Computed values

## tetragonal CdIn₂GeN₄ in I4̄2m, no. 121
rSCAN results
mean electron effective mass: 0.07 electron masses

## monoclinic ordered ZrSe₀.₅S₁.₅ in Pm, no. 6
HSE06+D3(BJ) results
calculated band gap: 1.43 eV

## monoclinic ordered HfSSe₀.₆Te₀.₄ in Cm, no. 8, ultrathin sheet, 2L
r2SCAN meta-GGA results
ionization potential: 5.22 eV

## tetragonal ordered CdS₀.₄Se₀.₆ in I4̄m2, no. 119
PET-OMAD-S+D3(BJ) (machine-learned potential) results
volume: 25.9 Å³ per atom